DFT-HSE06 gives NpRh2Ge2 (I4/mmm) (+4.5% uniaxial strain along [001], other dimensions held) a density of states within about 0.2 eV of the Fermi level of 0.337 states/eV per atom, a spin polarisation near the Fermi level of 2.64 % and a largest spin moment on one atom of 3.839 μB.
r2SCAN+D3(BJ) gives C18H8N4O2 (C2/m) (remark: without LO-TO splitting) a highest zone-center phonon of 3190 cm-1.
DFT-PBEsol gives TiV3C2N2 (P-6m2, No. 187) a magnetic moment of 0.2 μB/atom.
MACE-MPA-0 (machine-learned potential) predicts that CdYPd5AsP (P4mm, No. 99) has a volume of 17 Å³/atom.
DFT-HSE06 gives MgAuP (P63/mmc, No. 194) a density of states within about 0.2 eV of the Fermi level of 0.085 states/eV per atom.
DFT-HSE06 predicts that Co3Ni2AgIn2 (R3m) has a magnetic moment of 0.9 μB/atom.
DFT-HSE06 gives Ag4SnSiS2Te4 (Cm) a computed band gap of 0.8 eV.
DFT (LDA) predicts that W6PtAl (Pm-3, No. 200) (remark: doubtful: it includes the strain energy of another functional's geometry) has a formation energy of -0.1 eV/atom.
When CaO (phase not stated) at ambient pressure is measured, the electron mass is 0.5 m_e (700 K, Hall mobility). DFT-r2SCAN predicts that CaO (Pm-3m) (at 2 GPa) has an electron effective mass of 0.61 m_e.
MACE-MPA-0 (machine-learned potential) gives Cs2SnCl3Br (I4mm, No. 107) a volume of 41 Å³/atom.
MACE-MPA-0 (machine-learned potential) predicts that IrPTe (Pmn21, No. 31) has a bulk modulus of 142 GPa.
PET-OMat-S+D3(BJ) (machine-learned potential) gives ordered K0.25Rb0.75LiTe (Pmm2, No. 25) an energy relative to the I4mm order of -0.287 meV/atom.
r2SCAN+rVV10 predicts that HfCuPb (P63/mmc, No. 194) has a computed band gap of 0.0 eV.
DFT-PBEsol gives Ca3Mo2O7 (I4/mmm, No. 139) a volume of 12 Å³/atom.
HSEsol predicts that CaCoNiGe2 (I-4m2, No. 119) has a magnetic moment of 0.3 μB/atom.
DFT-r2SCAN gives Ca3Sc3Sn2TaO14 (P321, No. 150) (at 3 GPa) a volume of 14 Å³/atom.
MACE-MPA-0 (machine-learned potential) gives In8B2AsPSb8 (C222, No. 21) a formation energy of 0.1 eV/atom.
DFT-PBEsol gives Mg2PtO4 (Cmmm, No. 65) a computed band gap of 1.9 eV.
optB88-vdW predicts that hexagonal PdTe (+2.25% shear strain between [1-100] and [0001]) has a lowest optical phonon at the zone centre (negative if imaginary) of 69.35 cm⁻¹.
DFT-PBEsol gives La4CoAg2 (C2/m, No. 12) a formation energy of -0.1 eV/atom.
In the lab, ZnGeAs2 (I-42d) shows a formation enthalpy of -73.2 kJ/mol. DFT-PBEsol predicts that chalcopyrite ZnGeAs2 (I-42d, No. 122) has a formation energy of -0.1 eV/atom.
PET-OMat-S (machine-learned potential) predicts that MgHf2Ni9 (P4/mmm) (+1.6% biaxial strain in the (001) plane) has an energy relative to the unstrained cell of 4.014 meV/atom and a mean in-plane stress, positive in tension of 3.112 GPa.
DFT-PBEsol predicts that BaZn2O3 (Cmmm) (remark: doubtful) has a hole mass (harmonic mean over directions) of 0.860 m_e.
SevenNet-l3i5 (machine-learned potential) gives Ba8Cu3Au3Zn2 (P1, No. 1) a formation energy of -0.4 eV/atom.